DFT results

Formula; Symmetry; Theory; Volume [Å³ per atom]
Y2RuCo; Fm-3m; PBEsol; 18.4
Co2Ni5Pd; Pm, No. 6; MACE-MPA-0 (machine-learned potential); 11.6